We ran DFT-r2SCAN on Nb48BeSi15 (P1) and found that its bulk elastic modulus is 189 GPa. We ran DFT-r2SCAN on Pd7Ag (Fm-3m) and found that its bulk elastic modulus is 170 GPa. When Sc3SiS2 (P-3m1) is calculated with DFT-r2SCAN, the bulk elastic modulus is 89 GPa. When Heusler Fe2VSi is calculated with DFT-r2SCAN, the bulk elastic modulus is 208 GPa. When Ti2WGa (P4/mmm) is calculated with DFT-r2SCAN, the bulk elastic modulus is 160 GPa. We ran DFT-r2SCAN on Cu16Fe8Si7AsSe32 (C2) and found that its bulk elastic modulus is 70 GPa. When PdCd8Sn7Sb8As8 (P1) is calculated with r²SCAN+rVV10, the bulk elastic modulus is 51 GPa. When In2SnS4 (C2/m) is calculated with DFT-r2SCAN, the bulk elastic modulus is 54 GPa. When La2OSe2 (P21/c) is calculated with DFT-r2SCAN, the bulk elastic modulus is 73 GPa. We ran DFT-r2SCAN on Y3Co4 (Immm) and found that its bulk elastic modulus is 85 GPa. When GeIrTe (Pbca) is calculated with DFT-r2SCAN, the bulk elastic modulus is 137 GPa. When Zr3C2 (R-3m) is calculated with DFT-r2SCAN, the bulk elastic modulus is 144 GPa. We ran DFT-r2SCAN on Hf3Bi2Sb (Cmcm) and found that its bulk elastic modulus is 100 GPa. When AgCuHgSnTe4 (I-4) is calculated with r²SCAN+rVV10, the bulk elastic modulus is 48 GPa. When La2SnO (P4/nmm) is calculated with r²SCAN+rVV10, the bulk elastic modulus is 71 GPa. When Fe5AlSi4 (P2_12_12_1) is calculated with DFT-r2SCAN, the bulk elastic modulus is 195 GPa. When ZrGe2O6 (P-31m) is calculated with DFT (LDA), the bulk elastic modulus is 239 GPa. When wurtzite CdTe (P6_3mc) is calculated with DFT-r2SCAN, the bulk elastic modulus is 40 GPa. As measured, CdTe (zincblende, F-43m) has a bulk modulus of 42.4 GPa. We ran DFT (LDA) on CoSn3 (Cmce) and found that its bulk elastic modulus is 94 GPa. We ran r²SCAN+rVV10 on Bi7MoSb24S48 (Cm) and found that its bulk elastic modulus is 33 GPa. We ran DFT-r2SCAN on CaPr2Ta2N6 (I4/mmm) and found that its bulk elastic modulus is 149 GPa. When Ba3Cu2O5 (Immm) is calculated with DFT-r2SCAN, the bulk elastic modulus is 98 GPa. We ran DFT-r2SCAN on AgBiCl4 (P2/c) and found that its bulk elastic modulus is 32 GPa. When LiSrPd2As2 (P-3m1) is calculated with DFT-r2SCAN, the bulk elastic modulus is 77 GPa.